{"formula": "BaMnF4", "sg": "Cmc21, no. 36", "xc": "r2SCAN+U", "calculated lowest direct bandgap [eV]": 4.18}
{"formula": "GaRhSiO5", "sg": "Pnnm", "xc": "r2SCAN", "average volume per atom [Å^3/atom]": 11.8}
{"formula": "Pd4In3Sb5", "sg": "P-43m, no. 215", "xc": "r2SCAN", "calculated energy gap [eV]": 0.00}
{"formula": "Cu6SnO8(331) slab", "sg": "Fm-3m, no. 225", "xc": "r2SCAN+U+rVV10", "surface energy σ [J m-2]": 1.36}
{"formula": "GaGe2Si15Te2", "sg": "C2/m", "case": "(001) surface", "xc": "r2SCAN+D4", "ionisation energy [eV]": 4.62}
{"formula": "CaSiN2", "sg": "I-42d, no. 122", "case": "B(Si)", "xc": "the study of a defect (r2SCAN, against HSE06's band edges)", "defect formation energy at mid-gap under the most favorable growth conditions [eV]": 1.89}
{"formula": "Si16C15N", "sg": "Cm, no. 8", "xc": "r2SCANh", "magnetization M [μB per atom]": 0.00}
{"formula": "Lu15Co19Ni14", "sg": "R3m, no. 160", "xc": "r2SCAN", "crystallographic density Dx [g/cm3]": 10.95, "energy above the convex hull of competing phases [meV per atom]": 43, "cohesive energy [eV per atom]": 4.86, "density of states at the Fermi level [per eV per atom]": 0.62}